Calculated properties

* Zn2H4C(CO3)2 (Cm), element: C: r2SCAN, initial state alone mean initial-state C 1s core-level binding energy 284.13 eV, largest initial-state C 1s core-level shift between any two sites 5.58 eV